First-principles data

An O atom (bonded to 3 Ga at 1.88 to 1.96 Å) in amorphous In-Ga-O with In:Ga = 1:2 (defect-free, melt-quenched sample 1) was studied in HSE06 on r²SCAN geometries (remark: such values missed their lab check; a learned potential made the glass), where its quadrupole coupling C_Q of ¹⁷O equals 6.32 MHz.